ωB97M-V without VV10//ωB97X-D3(BJ) run on gaseous HfCl(NMe2), name: chloro(dimethylamido)hafnium (remark: the spin-orbit correction may lower a closed shell slightly too much) finished: dipole moment = 3.59 D
ωB97M-V without VV10//ωB97X-D3(BJ) run on gaseous GaMe2(O2CH), name: (formato)dimethylgallium finished: dipole moment = 0.30 D
scalar-relativistic r2SCAN run on neon–osmium neutral-atom pair in isolation, positive sign corresponds to δ+ on Os, lowest electronic state obtained finished: dipole moment at a separation of 2 Å = -2.13 D, dipole moment at a separation of 2.2 Å = -1.56 D, dipole moment at a separation of 2.4 Å = -1.12 D, dipole moment at a separation of 2.6 Å = -0.78 D, dipole moment at a separation of 2.8 Å = -0.53 D, dipole moment at a separation of 3 Å = -0.35 D
PBE0-D3(BJ) run on gaseous AsH2(SiMe3) finished: dipole moment = 1.49 D, energy of the highest-lying occupied molecular orbital = -6.94 eV, theoretical E_gap (HOMO-LUMO) = 6.55 eV, E_ZPVE = 332.6 kJ mol⁻¹, S°(298 K) = 404 J/(mol K), harmonic vibrational frequency of the most intense IR band = 862 cm^-1
ωB97M-V without VV10//ωB97X-D3(BJ) run on gaseous Ir(SiH3)(CO)3, name: tricarbonyl(silyl)iridium finished: dipole moment = 1.55 D
scalar-relativistic r2SCAN run on fluorine–molybdenum neutral-atom pair in isolation, positive sign corresponds to δ+ on Mo, lowest electronic state obtained finished: dipole moment at a separation of 1.1 Å = -3.24 D, dipole moment at a separation of 1.2 Å = -2.54 D, dipole moment at a separation of 1.3 Å = -1.78 D, dipole moment at a separation of 1.4 Å = -1.39 D, dipole moment at a separation of 1.5 Å = -0.33 D, dipole moment at a separation of 1.6 Å = 0.64 D
PBE0-D3(BJ) run on gaseous W(OtBu)5 finished: dipole moment = 1.95 D, energy of the highest-lying occupied molecular orbital = -4.34 eV, theoretical E_gap (HOMO-LUMO) = 3.29 eV, E_ZPVE = 1652.9 kJ mol⁻¹, S°(298 K) = 887 J/(mol K), harmonic vibrational frequency of the most intense IR band = 973 cm^-1
ωB97X-D3(BJ) run on gaseous Ir(C2H4)(C2H5)CpI finished: dipole moment = 5.68 D
ωB97X-D3(BJ) run on gaseous PtH(NH2)Cl2(CO)2 finished: dipole moment = 2.01 D
PBE0-D3(BJ) run on gaseous SiF3N(CH3)2 finished: electric dipole moment = 2.89 D, highest occupied molecular orbital (HOMO) level = -7.30 eV, theoretical ΔE_HOMO-LUMO = 6.99 eV, zero-point energy, E_ZPE = 243.2 kJ mol⁻¹, S°(298 K) = 379 J/(mol K)
scalar-relativistic r2SCAN run on niobium–hafnium neutral-atom pair in isolation, positive sign corresponds to δ+ on Hf, lowest electronic state obtained finished: dipole moment at a separation of 1.4 Å = -0.01 D, dipole moment at a separation of 1.5 Å = 0.21 D, dipole moment at a separation of 1.6 Å = 0.38 D, dipole moment at a separation of 1.8 Å = -1.45 D, dipole moment at a separation of 2 Å = -1.25 D, dipole moment at a separation of 2.2 Å = -1.21 D
scalar-relativistic r2SCAN run on krypton–tellurium neutral-atom pair in isolation, positive sign corresponds to δ+ on Te, lowest electronic state obtained finished: dipole moment at a separation of 0.7 Å = -3.43 D, dipole moment at a separation of 0.8 Å = -3.14 D, dipole moment at a separation of 0.9 Å = -3.15 D, dipole moment at a separation of 1 Å = -3.42 D, dipole moment at a separation of 1.1 Å = -3.74 D, dipole moment at a separation of 1.2 Å = -3.98 D
ωB97X-D3(BJ) run on gaseous Nb(CH3)4Cl finished: dipole moment = 1.03 D
scalar-relativistic r2SCAN run on neon–vanadium neutral-atom pair in isolation, positive sign corresponds to δ+ on V, lowest electronic state obtained finished: dipole moment at a separation of 0.9 Å = -1.86 D, dipole moment at a separation of 1 Å = -2.26 D, dipole moment at a separation of 1.1 Å = -2.27 D, dipole moment at a separation of 1.2 Å = -2.08 D, dipole moment at a separation of 1.3 Å = -3.12 D, dipole moment at a separation of 1.4 Å = -2.79 D
rev-vdW-DF2 run on gaseous In(iPr-guan)(NMe2)2, from the crystal with space group P21/c, 4 formula units per primitive cell, hypothetical packing copied from the Ga analogue finished: dipole moment = 4.98 D, average length of the In–N bonds = 2.146 Å
rev-vdW-DF2 run on gaseous Mo(C11H11)(allyl)(CO)2 (C11H11 has SMILES Cc1ccc(C)[c-]2cccc12), from the crystal with space group P21/c, 4 formula units per primitive cell finished: dipole moment = 5.08 D, average length of the Mo–C bonds = 2.267 Å